Simulation summary

compound  symmetry  method  remark  mixing energy relative to CoNiAs₂ and CoNiP₂ in the Pmma structure [meV atom⁻¹]
Ni₂Co₂As₃P  Pmm2, #25  LDA  doubtful: the cell and its end members may not have kept one structure  10.94